First-principles data

PET-OMat-S (machine-learned potential) run on rhombohedral Sr2MgV2O8 (R-3m, rhombohedral) (remark: doubtful: the cell and its end members may not have kept one structure) finished: mixing enthalpy with respect to R-3m Sr3V2O8 and R-3m Mg3V2O8 = 94.47 meV/atom